{"formula": "glassy GeS2", "case": "reaction S-S + CH3OH → S-OCH3 + H-S of one molecule with one S-S bond, one 2.05 Å bond taken as representative, with the attacked S bonded to 1 S and 1 Ge and the leaving S bonded to 1 S and 1 Ge at an angle of 101° to the bond", "xc": "r2SCAN on r2SCAN+rVV10 geometries", "remark": "barely checked against measurements; a learned potential made the glass; probably about 0.2 eV too low, to judge by coupled cluster on molecules; the highest of 2 saddles", "TS energy (relative to the isolated molecule and bare glass) [eV]": 2.80, "barrier to reaction from the molecule's energetically most favourable state beside the bond [eV]": 2.72}
{"formula": "reaction 5 TiCpCl3(g) + 27/2 Si2Cl6(g) + 5/2 H2(g) → Ti5Si3(s) + 24 SiCl4(g) + 5 CpH(g)", "xc": "RPBE//rev-vdW-DF2", "remark": "this method missed its lab check, putting depositions too far uphill", "ZPE-uncorrected reaction energy (electronic energies only) [eV]": 4.15, "ΔG at 200 °C with each gas at 1 bar [eV]": -0.22, "ΔG at 300 °C with each gas at 1 bar [eV]": -1.04, "ΔG at 400 °C with each gas at 1 bar [eV]": -1.82}
{"formula": "Ruddlesden-Popper phase Sr5Ti4O13 with 2 Sn substituted for Ti in a cell of 2 formula units", "case": "lowest arrangement found, stress-free, space group Cc, the ideal Ruddlesden-Popper cell's axes a ≤ b, single domain at 0 K and fixed strain", "xc": "DFT-LDA", "remark": "the same calculation in r2SCAN+rVV10 missed its lab check; functionals disagree over twofold along one direction; functionals disagree on whether it's polar; the cell is polar, so this may be a frozen ferroelectric's response", "directionally averaged static relative permittivity ε_r": 108, "static dielectric tensor component ε_aa": 149, "ε_b(0)": 149, "ε_c(0)": 26.2}
{"formula": "As-substituted Si dangling-bond site (two Si and one O back-bonds) near the HfO2/Si(001) interface", "case": "depth 0.5 Å in the Si, upper (001) face against HfO2, interface 1", "xc": "HSE06 hybrid DFT", "remark": "one site in one model", "net spin moment, q = 0 [μ_B]": 0.00, "distance from the As atom to its nearest bonded neighbor, O, in the 0 charge state [Å]": 1.836, "Q(As) from IAO analysis, charge state 0 [e]": 0.38}
{"formula": "fluorinated m-HfO2(001) with 7.6 bridging F/nm²", "case": "Si atom (bonded to 3 C and Cl) of intact adsorbed SiMe3Cl, surface concentration Γ = 0.95 nm⁻²", "xc": "PBEsol ΔSCF on r2SCAN+rVV10 geometries", "remark": "not checked against measurements; one of several forms of this termination; the surface is metastable, as it has a lower form; at best metastable, as a reacted form is lower", "Si 2p3/2 core-level shift with respect to Si bound to 3 C and Cl in gaseous trimethylchlorosilane [eV]": 0.17}
{"formula": "gaseous TMDSO", "case": "name: 1,1,3,3-tetramethyldisiloxane", "xc": "binary-encounter-Bethe (BEB) theory on G0W0 levels//ωB97X-D3(BJ)", "remark": "not checked against measurements", "peak position of the electron-impact ionization cross section [eV]": 71}
{"formula": "a bilayer of GaSe-type In2SeTe (Te-In-In-Se from the bottom) on GaSe-type In2SeTe (Se-In-In-Te from the bottom) midway between AbbA BaaB and AbbA CbbC stacking", "case": "sites lettered from the bottom, anions in capitals", "xc": "r2SCAN+rVV10", "remark": "not checked against measurements", "energy difference from the AbbA BaaB stacking [meV per unit cell]": 22.52, "d_int (distance between the layers' facing atomic planes) [Å]": 3.579}
{"formula": "solid Os(cod)(acac)2", "case": "molecular crystal, space group P21/c, 4 formula units per primitive cell, hypothetical packing copied from the Ru analogue", "xc": "rev-vdW-DF2", "mean Os-O bond length [Å]": 2.084, "mean Os-C bond length [Å]": 2.157, "intermolecular d_min(O···H) [Å]": 2.35, "shortest intermolecular d(H···H) [Å]": 2.13, "intermolecular d_min(C···H) [Å]": 2.77}